{"compound": "Ca2WH7", "space_group": "C2/m", "method": "DFT (r2SCAN)", "formation energy from the elements [eV per atom]": -0.4}
{"compound": "Lu2SnC MAX phase", "method": "r2SCAN+rVV10", "formation energy from the elements [eV per atom]": -0.8}
{"compound": "BaNi2Ge2", "space_group": "Pnma", "method": "DFT (r2SCAN)", "formation energy from the elements [eV per atom]": -0.5}
{"compound": "Mo2TcC", "space_group": "R-3m", "method": "DFT (r2SCAN)", "formation energy from the elements [eV per atom]": 0.1}
{"compound": "RaBaN2H2", "space_group": "P2_1/m", "method": "DFT (r2SCAN)", "formation energy from the elements [eV per atom]": -0.7}
{"compound": "LiHCl2", "space_group": "R-3m", "method": "DFT (r2SCAN)", "formation energy from the elements [eV per atom]": -1.3}
{"compound": "Nb2Al", "space_group": "I4/mmm", "method": "DFT (r2SCAN)", "formation energy from the elements [eV per atom]": -0.2}
{"compound": "Ba(IO3)(NO3)", "space_group": "Cm", "method": "r2SCAN+rVV10", "formation energy from the elements [eV per atom]": -1.1}